orthorhombic Ge₃Si₆C [Imm2, orthorhombic], neutral C on the Ge site (site 2 of 3), supercell size: 50 atoms, reference: pure elements by PET-OMat-S (machine-learned potential) => ΔEf 0.63 eV
hexagonal SrAg₃Ga₂ [P6/mmm, hexagonal], neutral Sr monovacancy, supercell size: 36 atoms, reference: pure elements by WC (remark: doubtful: it includes the strain energy of another functional's geometry) => ΔEf 2.70 eV